DFT results

At the DFT (PBEsol) level, the point defect Fe(Cr) in CrHf2N4Ti (I-4m2) (1 in 4) shows a substitution energy of 0.70 eV.